First-principles data

With DFT (PBEsol), we obtain for the band of the Si-O stretch of OH bonded to Si (mixed with the bend of OH bonded to Si; motion of the slab's own bonds; 9 modes per cell) at the reacting site before the step O-SiMe3* + AlCl3 → O-AlCl2* + SiMe3Cl (earlier: SiMe3(NMe2) binds at O-H and loses NMe2 as HNMe2) on α-cristobalite SiO2(101) slab bearing 4.9 single silanols (≡Si-OH) per square nanometer of surface (in-plane cell area of 1.6 nm²) (remark: not checked against measurements) an infrared intensity (per cell, field normal to the surface) of 530 km/mol.